First-principles data

Crystal	Space group	Case	Method	Result
ordered Mg₀.₈Zn₀.₂Cu	P4/mmm, No. 123	-	r²SCAN	mean atomic volume 15 Å³ per atom
HgC₄N₃H₅Cl₂ (011)	P2₁/m, No. 11	terminated by H over NH₂, HCl (out of HCl₂) and C₃N, from the bulk band edges	r2SCAN+rVV10	conduction band minimum below the vacuum level 3.0 eV